First-principles data

Calculations on the (Li_i + Lu_Hf) complex in baddeleyite-type HfO2 (charge +1, spin 1/2, about C1 symmetry, nucleus: Hf with 7 O at 2.04 to 2.22 Å, 2.14 Å from the atom with the most spin) with PBEsol on HSE06 geometries yield a net spin on the atom (in its Voronoi cell) of -0.009 electrons.

With r2SCAN ΔSCF on r2SCAN+rVV10 geometries, we obtain for a surface O atom (bonded to Si, and to Sb of the adsorbate; 0.4 Å below the adsorbate-free surface's top heavy atom) beside the adsorbed product of the step O-SbCl2* + Se(SiMe3)2 → O-SbCl(Se(SiMe3))* + SiMe3Cl (earlier: SbCl3 binds at O-H and loses Cl as HCl) on α-cristobalite SiO2(101) with 4.9 single silanols per nm² (coverage 0.61 per nm²) (remark: its lab check passed, but had no case like this; the product may have lower forms) an initial-state part of the O 1s shift (relative to the substrate's own line) of -0.33 eV.